Calculated properties

Q: What does HSE06 give for the (110) surface of Cs2RuCl6 (Fm-3m) (14.3 Å film)?
A: The ionization potential (IP) is 6.92 eV.

Task: estimate the HSE06 result for a neutral Te vacancy (6-fold site) in a sheet of Bi2Sb2S3Te3 (20-atom cell).
Answer: ionization potential (IP) 4.82 eV

Q: What does HSE06 give for ordered Sn₀.₄Ge₀.₆Se₀.₈Te₀.₂(0 1 0) (#8) (6.1 Å thick layer)?
A: The ionization potential (IP) is 5.05 eV.

Q: What does HSE06 give for ordered Rb₀.₅Li₀.₅Cl(1 0 0) (#129) (9.4 Å thick layer)?
A: The ionization potential (IP) is 7.40 eV.

Q: What does r²SCAN give for Pb₅CdS₆(1 0 0) (#12) (10.1 Å thick layer)?
A: The ionization potential (IP) is 5.58 eV.

Q: What does r²SCAN give for the (010) surface of Cd2ZnS2Te (Imm2) (4.2 Å film)?
A: The ionization potential (IP) is 5.12 eV.

Q: What does LDA give for the (010) surface of CdSiN2 (Pna21) (13.3 Å film)?
A: The ionization potential (IP) is 5.99 eV.

Q: What does HSE06 give for a (110) film of Cs2NaTiCl6 (about 11 Å thick, with Br for the outermost Cl)?
A: The ionization potential (IP) is 5.84 eV.

Q: What does HSEsol give for the (100) surface of AlSiP3 (Pnma) (11.7 Å film) (remark: doubtful: the cells may differ in a second way, such as a distortion that only some of them made, so their differences needn't come from the stated change)?
A: The ionization potential (IP) is 5.59 eV.

Task: estimate the GGA-PBEsol result for a nanosheet of Bi₂Sb₄S₄Te₅.
Answer: ionization potential (IP) 5.16 eV

Task: estimate the HSE06 result for MgBeSe₂(1 1 0) (#122) (8.0 Å thick layer).
Answer: ionization potential (IP) 6.72 eV

Task: estimate the GGA-PBEsol result for ordered PbS₀.₂₅Te₀.₇₅(1 0 0) (#12) (14.5 Å thick layer).
Answer: ionization potential (IP) 5.20 eV

Q: What does r²SCAN give for the (010) surface of HgZnSe2 (Cm) (10.3 Å film)?
A: The ionization potential (IP) is 5.71 eV.

Q: What does HSE06 give for Ag₂GeTe₃(0 1 0) (#9) (13.3 Å thick layer)?
A: The ionization potential (IP) is 5.36 eV.

Task: estimate the GGA-PBEsol result for the (100) surface of ZnTa2O6 (Imm2) (5.6 Å film).
Answer: ionization potential (IP) 6.82 eV

Task: estimate the r2SCAN+rVV10 result for NaTlO₂(1 0 1) (#141) (4.3 Å thick layer).
Answer: ionization potential (IP) 4.91 eV

Q: What does LDA give for a nanosheet of At₂Br (#5) (2L)?
A: The ionization potential (IP) is 6.15 eV.

Q: What does HSE06 give for the (100) surface of U3O8 (Cmmm) (3.5 Å film)?
A: The ionization potential (IP) is 6.10 eV.

Q: What does LDA give for CsO(1 1 0) (#64) (13.3 Å thick layer)?
A: The ionization potential (IP) is 1.79 eV.

Task: estimate the HISS result for the (100) surface of KBH4 (P42/nmc) (4.6 Å film).
Answer: ionization potential (IP) 8.14 eV

Task: estimate the HSE06 result for the (100) surface of MgCd2S2Se (Imm2) (8.3 Å film).
Answer: ionization potential (IP) 6.71 eV

Q: What does r²SCAN give for NpCl₃(0001) (#176) (6.3 Å thick layer)?
A: The ionization potential (IP) is 4.78 eV.

Q: What does r2SCAN+SOC give for the (0 1 0) surface of lapieite (CuNiSbS₃) (7.4 Å thick layer)?
A: The ionization potential (IP) is 5.33 eV.

Task: estimate the rMGGAC result for a nanosheet of ordered ZrSe₁.₅Te₀.₅.
Answer: ionization potential (IP) 5.83 eV